Computed values

formula	symmetry	case	functional	result
CdI2-type HfS2	-	-	rVV10	effective mass of electrons 0.62 mₑ
Sc2Ag2Cu2InGa	P-4m2, #115	2:2 superlattice	DFT (PBEsol)	density of electronic states g(E) within roughly 0.4 eV on either side of the Fermi level 0.371 states/eV per atom